Calculated properties

* SbSeCl (C2/m), sheet, 4 layers: DFT-LDA theoretical smallest direct gap 0.971 eV
* BaSO4 (Pnma), (100) surface, 13.3 Å film: r²SCAN+D3(BJ)-ATM (remark: doubtful) theoretical smallest direct gap 5.029 eV
* RbPS3 (Immm), (1 1 0) surface, 10.7 Å film: TASK theoretical smallest direct gap 2.926 eV
* InAl3P2As2 (R3m), (11-20) surface, 10.0 Å film: HSE12+SOC theoretical smallest direct gap 2.131 eV
* Sb4S2SeTe3 (Cm), sheet, 1 layer: mTASK theoretical smallest direct gap 1.484 eV
* Ca2Ge3O8 (C2/m), (1 1 0) surface, 5.1 Å film: r2SCAN meta-GGA theoretical smallest direct gap 3.841 eV
* potassium tetrafluorozincate (I4/mmm), (1 0 0) surface, 10.2 Å film: HISS theoretical smallest direct gap 7.476 eV
* ordered CdS0.2Te0.8 (I-4m2), (1 0 0) surface, 9.0 Å film: HLE16 theoretical smallest direct gap 2.096 eV
* Zr2TiO6 (P42/mnm): r²SCAN+D3(BJ)-ATM theoretical smallest direct gap 3.051 eV
* CaZrV2O8 (I-4m2), (1 0 0) surface, 10.5 Å film: HSE06 hybrid DFT theoretical smallest direct gap 4.168 eV
* K2Li2SnTe4, (110) film, about 9 Å thick (on the ordered crystal's own axes), with S for the outermost Te: TM theoretical smallest direct gap 1.774 eV
* KScSeTe (R3m), (11-20) surface, 4.1 Å film: HSE06 hybrid DFT theoretical smallest direct gap 2.979 eV
* ZrS2 (R-3m), sheet, 1 layer: N12 theoretical smallest direct gap 1.770 eV
* Ag2SiTe3 (Imm2), (010) surface, 6.5 Å film: HSE06 hybrid DFT theoretical smallest direct gap 0.306 eV
* tin sesquioxide (C2/m), sheet, 1 layer: r²SCAN+D3(BJ) theoretical smallest direct gap 2.437 eV
* Ag2AsSe3 (Imm2), (100) surface, 9.1 Å film: HSE06 hybrid DFT theoretical smallest direct gap 1.386 eV
* InGa3TeSe3 (Cm), sheet, 1 layer: HISS theoretical smallest direct gap 2.197 eV, hole mass (harmonic mean over directions) 0.237 m_e
* tristrontium dibismuthide (P-3m1): HSEsol theoretical smallest direct gap 0.584 eV
* Cs2PaF7 (C2/c), (0 0 1) surface, 3.5 Å film: HSE06 hybrid DFT theoretical smallest direct gap 6.754 eV
* WAlO4 (C2/m), (1 1 0) surface, 14.5 Å film: HSE06 hybrid DFT theoretical smallest direct gap 2.004 eV
* ZrSnO4 (I-4m2), (100) surface, 4.0 Å film: r²SCAN+D3(BJ)-ATM theoretical smallest direct gap 3.590 eV
* KAsF6 (C2/m), (010) surface, 3.8 Å film: HSE06 hybrid DFT theoretical smallest direct gap 8.629 eV
* CaMgGe (Pnma), (0 0 1) surface, 8.3 Å film: HSE06 hybrid DFT theoretical smallest direct gap 0.322 eV
* FrK2NbO4 (I-42m), (1 0 0) surface, 6.5 Å film: r2SCAN meta-GGA theoretical smallest direct gap 3.655 eV